{"compound": "ZnCu2Ni6", "space_group": "#69", "method": "DFT-PBEsol", "electronic DOS in a window of about ±0.2 eV centered on the Fermi energy [states/eV per atom]": 1.319, "spin polarization P close to the Fermi level [%]": -56.08, "GH [GPa]": 83.24, "modulus of elasticity (Hill average) [GPa]": 219.4, "max. atomic spin moment ms [Bohr magnetons]": 0.357, "νH": 0.318}
{"compound": "AlB3N2P2", "system": "sheet", "method": "GFN1-xTB (tight binding)", "average two-dimensional elastic modulus E2D [N/m]": 135.6}
{"compound": "Ba2SrIn2As4", "space_group": "C2/m", "system": "+1.6% biaxial strain in the (001) plane", "method": "DFT-r2SCAN", "elastic strain energy [meV per atom]": 3.794, "avg. in-plane stress (+ = tension) [GPa]": 1.279}
{"compound": "Sr2NbN3", "space_group": "C2/c", "system": "+1% biaxial strain in the (001) plane", "method": "DFT-r2SCAN", "remark": "doubtful", "conduction-band effective mass [mₑ]": 1.12}
{"compound": "CrS", "space_group": "P63/mmc", "expt.": "CrS (C2/c): ordered moment 3.4 μB (for Cr, 77 K)", "method": "DFT (LDA)", "remark": "not the ground state; doubtful: it relaxed to a cell whose proportions differ from the given one's by over 8%", "electronic DOS in a window of about ±0.2 eV centered on the Fermi energy [states/eV per atom]": 1.246, "⟨vF⟩ [10⁵ m/s]": 2.708, "max. atomic spin moment ms [Bohr magnetons]": 0.000}
{"compound": "triclinic rubrene (C42H28)", "space_group": "P-1", "method": "SOGGA", "remark": "doubtful", "hole effective mass (harmonic mean over directions) [mₑ]": 2.765}
{"compound": "Mg7Zn", "space_group": "P-6m2", "system": "+0.5% uniaxial strain along [1-100]", "method": "SevenNet-0 (machine-learned potential)", "mean atomic volume [Å³/atom]": 21.7}
{"compound": "K2ScTlCl6", "space_group": "R3", "system": "R3 order with 80% unlike pairs", "method": "PET-OMat-S (machine-learned potential)", "maximum zone-centre phonon frequency ω_max of the modelled cell [cm^-1]": 318.3, "E − E(R3 order, 100% unlike pairs) [meV per atom]": -1.701}
{"compound": "MnYSb2", "space_group": "#129", "method": "AM05", "electronic DOS in a window of about ±0.2 eV centered on the Fermi energy [states/eV per atom]": 0.863, "max. atomic spin moment ms [Bohr magnetons]": 3.290}
{"compound": "C6H10S2", "space_group": "#14", "system": "+1.5% biaxial strain in the (001) plane", "method": "HISS", "conduction-band effective mass [mₑ]": 0.86}
{"compound": "Hf2TiNi4Ge4", "space_group": "Immm", "system": "+1.6% uniaxial strain along [010], other dimensions held", "method": "DFT-HSE06", "electronic DOS in a window of about ±0.4 eV centered on the Fermi energy [states/eV per atom]": 0.270, "elastic strain energy [meV per atom]": 2.925, "uniaxial stress (tension positive) [GPa]": 4.063}
{"compound": "potassium tetratitanate", "space_group": "#12", "system": "at 16 GPa", "method": "DFT-r2SCAN", "mean atomic volume [Å³/atom]": 11.4}
{"compound": "LiBiO2", "space_group": "P21/m", "method": "MACE-MPA-0+D3(BJ) (machine-learned potential)", "formation enthalpy [eV/atom]": -1.68}
{"compound": "CH3N3O2Se", "space_group": "#2", "system": "on the lattice of CH3N3O2S", "method": "rVV10", "conduction-band effective mass [mₑ]": 2.78}
{"compound": "Zn2CdMgSe4", "space_group": "#121", "method": "DFT-PBEsol", "a [Å]": 5.791, "c-axis length [Å]": 11.78, "density ρ [g cm⁻³]": 4.904, "average nearest-neighbor distance ⟨dNN⟩ [Å]": 2.491}
{"compound": "Hf3IrAu2Al3", "space_group": "P-62m", "method": "PET-OMat-S (machine-learned potential)", "mean atomic volume [Å³/atom]": 18.0}